When Zn<sub>4</sub>Ag<sub>3</sub>Ru<sub>2</sub>Sc<sub>3</sub> [P4/mmm, tetragonal] is calculated with r2SCAN, the formation enthalpy is -0.32 eV/atom.

When MnSb<sub>2</sub>F<sub>12</sub> [P-1, triclinic] is calculated with r²SCAN+U+rVV10, the current spin polarization along the optimal direction is 0.0 %, the largest altermagnetic band splitting is 0.00 eV and the average AM spin splitting is 0.000 eV.

When SnFeMn<sub>2</sub> [P2<sub>1</sub>/m, monoclinic] is calculated with PBE, the formation enthalpy is 0.11 eV/atom.

We ran r2SCAN on Ni2TiIrO6 [R3] and found that its maximum on-site magnetic moment is 1.49 μB, its magnetization is 0.35 T, its absolute DOS spin polarization at E<sub>F</sub> is 100 % and its energy by which FM order is favored over the best competing order is 34 meV per magnetic atom.

When GaBeAsTe [P1, triclinic] (gap: HSE06, wavelength: 589, thickness: 500) is calculated with r2SCAN, the calculated Kane energy E<sub>P</sub> of the lowest direct interband transition is 2.27 eV.

When Mg<sub>2</sub>BaP<sub>2</sub> [P-3m1, trigonal] is calculated with rev-vdW-DF2, the formation enthalpy is -1.01 eV/atom.

When V4WO13 [Pmm2] is calculated with HSE06, the calculated bandgap is 2.83 eV.

When NiMo<sub>4</sub>H<sub>5</sub> [I4/m, tetragonal] is calculated with r2SCAN, the ρ is 8.97 g/cc, the formation energy ΔE<sub>cp</sub> relative to the most competing phases is 64 meV/atom, the cohesion energy is 3.83 eV/atom and the DOS(E<sub>F</sub>) is 0.47 per eV per atom.

When Be<sub>7</sub>BAs<sub>3</sub> [R3m, rhombohedral] is calculated with r2SCAN, the ρ is 3.69 g/cc, the formation energy ΔE<sub>cp</sub> relative to the most competing phases is 89 meV/atom, the cohesion energy is 3.81 eV/atom and the DOS(E<sub>F</sub>) is 0.02 per eV per atom.

We ran r2SCAN on Th<sub>2</sub>RbSe<sub>6</sub> [Immm, orthorhombic] and found that its formation enthalpy is -1.70 eV/atom.

We ran r2SCAN on aluminum azide (Al(N<sub>3</sub>)<sub>3</sub>) [R32, rhombohedral] and found that its r2SCAN high-frequency relative permittivity is 2.83.

When chalcopyrite copper gallium sulfide is calculated with DD-r²SCANH with spin-orbit coupling, the DD-r2SCANH minimum direct gap minus fundamental gap is 0.00 eV.

We ran PBE on Sc<sub>3</sub>GeO [Pm-3m, cubic] and found that its magnetization M is 0.00 Bohr magnetons per atom.

We ran r2SCAN on V<sub>2</sub>MnBa<sub>2</sub>O<sub>7</sub> [P-42<sub>1</sub>m, tetragonal] and found that its calculated bandgap is 0.43 eV.

When CrYN<sub>2</sub> [R-3m, rhombohedral] is calculated with r2SCAN, the magnetization M is 0.00 Bohr magnetons per atom.

When defect chalcopyrite Al<sub>2</sub>HgTe<sub>4</sub> is calculated with HSE06, the calculated bandgap is 1.93 eV.

We ran r²SCAN+rVV10 on MgCa<sub>4</sub>Sb<sub>4</sub> [Cmce, orthorhombic] and found that its magnetization M is 0.00 Bohr magnetons per atom.

We ran r²SCAN+U on CaFeSiO4 [Pnma] and found that its ρ is 3.57 g/cc. When it is measured, the density is 3.564 g/cm³ (kirschsteinite, 298 K).

When Fe<sub>2</sub>RbF<sub>7</sub> [P-62m, hexagonal] is calculated with r2SCAN, the μ_0M (r2SCAN) is 0.00 T.

We ran r2SCAN on ReUC<sub>2</sub> [Pnma, orthorhombic] and found that its atomic volume is 12.3 Å^3/atom.

We ran r2SCAN on MgCaSi<sub>2</sub>As<sub>4</sub> [I-4, tetragonal] and found that its atomic volume is 24.0 Å^3/atom.

When ThLiCsSe<sub>3</sub> [Cmcm, orthorhombic] is calculated with HSE06, on r²SCAN's cells, the HSE06 bandgap deformation potential dE_g/dlnV is 1.07 eV and the pressure derivative of the HSE06 energy gap is -46.0 meV per GPa.

When skutterudite Os<sub>4</sub>LaP<sub>12</sub> is calculated with PBE, the calculated bandgap is 0.00 eV. When it is measured, the band gap is 0 eV (filled skutterudite, a metal, no gap).

When skutterudite Ru<sub>4</sub>CeSb<sub>12</sub> is calculated with PBEsol, the energy to promote an f electron to empty band states (Hubbard-I limit) is 2.7 eV.